Simulation summary

Calculations on Pd2SnP [Pnma] with HSE06 yield an electronic DOS in a window of about ±0.4 eV centered on the Fermi energy of 0.228 states/eV per atom.